Calculated properties

oxygen interstitial close to the amorphous ZrO2/amorphous Al2O3 interface, 5.3 Å from interface 1 in a-ZrO2, bonded to 3 Zr for q = +2 and to 3 Zr for q = -2 / HSE06 (remark: one site in one model; the glass itself may hold the carrier; the defect moves or rebonds away from this site; not converged with the cell's size; its depth differs with its charge; this method missed its lab check) / (+2/0) charge transition level above the a-ZrO2 VBM 0.70 eV / separation between the amorphous ZrO2 conduction-band edge and the +2/0 trap level, EC − Et 4.36 eV / (+2/0) charge transition level above the a-Al2O3 VBM 0.73 eV / separation between the amorphous Al2O3 conduction-band edge and the +2/0 trap level, EC − Et 4.71 eV
ruthenium thermal ALD on the Ru(10-15) surface by alternating Ru(Me-amd)2(CO)2 and HCOOH pulses, doses: 10 Pa for 2 s then 100 Pa for 10 s, with 5 s purges, Me-amd: N,N'-dimethylacetamidinate / a mean-field microkinetic model on RPBE//rev-vdW-DF2 (worse than guessing on published processes) (remark: this model missed its lab check; every site acts as a step edge in the model; the precursor already loosens a ligand as it lands; the model has no sink for the precursor's carbon, so any that stays limits growth; unlimited, CVD-like growth from an endless supply of gas) / net GPC (Ru, 300 °C) 57 atoms/nm² / net GPC (Ru, 400 °C) 46 atoms/nm²
argutite (GeO2), substitutional technetium impurity at the germanium site, charge 0, spin 3/2, about D2h symmetry, nucleus: Ge with 6 O at 1.86 to 1.92 Å, 2.92 Å from the atom with the most spin, mean of 2 alike / HSE06 (remark: the isotropic part lacks core polarization) / principal HFCC A(⁷³Ge), smallest in magnitude -9.86 MHz / intermediate-magnitude principal value of the ⁷³Ge hyperfine tensor -9.89 MHz / ⁷³Ge A-tensor eigenvalue of largest magnitude -10.6 MHz
rhombohedral LaAlO3 [R-3c], interstitial H next to interstitial H, charge +2, Ci symmetry, local vibrational mode: the 3rd highest of 5, shared by the defect's H and H / r2SCAN / mode frequency (harmonic) 1153 cm^-1 / harmonic vibrational frequency of the doubly deuterated defect (both H → D) 830 cm^-1